When an O atom (bonded to 2 Ga and 1 Zn at 1.83 to 2.07 Å) in amorphous Ga-Zn-O with Ga:Zn = 1:5 (undefected host, quenched structure no. 7) is calculated with r²SCAN (remark: such values missed their lab check; a learned potential made the glass), the ¹⁷O C_Q is 5.48 MHz and the electric field gradient asymmetry parameter is 0.74.
When an O atom (bonded to 3 In and 1 Zn; 3.88 Å from the defect) at interstitial H (charge -1; as a hydroxyl; nearest metals In at 2.6 Å, In at 2.7 Å, In at 2.7 Å, In at 3.0 Å and In at 3.1 Å) in a-InGaZnO (In:Ga:Zn = 4:1:1) is calculated with r²SCAN (remark: such values missed their lab check; a learned potential made the glass; it may ionize in a larger cell; metals trap two of the electrons, and in HSE06 such forms are almost never as stable as charge +1), the ¹⁷O C_Q is -2.30 MHz and the electric field gradient asymmetry parameter is 0.58.
When an O atom (bonded to 2 Ga and 1 Zn at 1.85 to 2.10 Å) in amorphous In-Ga-Zn oxide (In:Ga:Zn = 1:3:6) (defect-free, quenched sample 8) is calculated with r²SCAN (remark: such values missed their lab check; a learned potential made the glass; the sign means little, as η is near 1), the ¹⁷O C_Q is 5.62 MHz and the electric field gradient asymmetry parameter is 0.93.
We ran LAK on r2SCAN geometries on an O atom (bonded to 3 In and 1 Ga; to 2 In and 1 Ga without the defect; 3.87 Å from the defect) at an O vacancy holding one H (charge -1; as H on metal; the missing O was bonded to 1 In, 1 Ga and 1 Zn; nearest metals Zn at 1.7 Å, In at 1.9 Å, Ga at 2.3 Å, Ga at 2.6 Å and Ga at 3.1 Å) in InGaZnO4 with an amorphous structure (remark: such values missed their lab check; a learned potential made the glass; it may ionize in a larger cell; metals trap two of the electrons, and in HSE06 such forms are almost never as stable as charge +1) and found that its ¹⁷O C_Q is 1.90 MHz.